potassium interstitial in amorphous Ta50C25N25, relaxed from the largest voids, mean over sites by r2SCAN meta-GGA (remark: this method missed its lab check; a learned potential made the glass; other atoms move most in some hops; single hops understate the barrier to diffusion) -> migration barrier of the lowest-energy single hop, relative to its starting site 2.36 eV, solution energy at the saddle point of the lowest-barrier hop, relative to bulk K 5.77 eV
boron interstitial in amorphous TaC, relaxed from the largest voids, mean over sites by PBEsol on r2SCAN geometries (remark: the same calculation in r2SCAN missed its lab check; a learned potential made the glass; the glass settled further at some sites; single hops understate the barrier to diffusion) -> migration barrier of the lowest-energy single hop, relative to its starting site 0.65 eV, solution energy at the saddle point of the lowest-barrier hop, relative to bulk B 0.64 eV
gallium interstitial in amorphous TaC, relaxed from the largest voids, mean over sites by RPBE on r2SCAN geometries (remark: the same calculation in r2SCAN missed its lab check; a learned potential made the glass; the glass settled further at some sites; a lower path may be missing; other atoms move most in some hops; single hops understate the barrier to diffusion) -> migration barrier of the lowest-energy single hop, relative to its starting site 1.77 eV
tantalum interstitial in amorphous Ru46W28N26, relaxed from the largest voids, mean over sites by r2SCAN meta-GGA (remark: this method missed its lab check; a learned potential made the glass; some hops end in hardly any well; the glass settled further at some sites; single hops understate the barrier to diffusion) -> migration barrier of the lowest-energy single hop, relative to its starting site 1.41 eV, solution energy at the saddle point of the lowest-barrier hop, relative to bulk Ta 0.46 eV
hafnium interstitial in amorphous Ti38B25N37, relaxed from the largest voids, mean over sites by PBEsol on r2SCAN geometries (remark: the same calculation in r2SCAN missed its lab check; a learned potential made the glass; some hops don't start from their lowest state; single hops understate the barrier to diffusion) -> migration barrier of the lowest-energy single hop, relative to its starting site 1.96 eV, solution energy at the saddle point of the lowest-barrier hop, relative to bulk Hf 0.18 eV
sodium interstitial in amorphous Ni55W45, relaxed from the largest voids, mean over sites by PBEsol on r2SCAN geometries (remark: the same calculation in r2SCAN missed its lab check; a learned potential made the glass; single hops understate the barrier to diffusion) -> migration barrier of the lowest-energy single hop, relative to its starting site 1.90 eV
an extra Ge atom in amorphous TaC, relaxed from the largest voids, mean over sites by PBEsol on r2SCAN geometries (remark: the same calculation in r2SCAN missed its lab check; a learned potential made the glass; the glass settled further at some sites; some hops don't start from their lowest state; single hops understate the barrier to diffusion) -> migration barrier of the lowest-energy single hop, relative to its starting site 1.56 eV
phosphorus interstitial in amorphous TiB2, relaxed from the largest voids, mean over sites by RPBE on r2SCAN geometries (remark: the same calculation in r2SCAN missed its lab check; a learned potential made the glass; the glass settled further at some sites; single hops understate the barrier to diffusion) -> migration barrier of the lowest-energy single hop, relative to its starting site 1.57 eV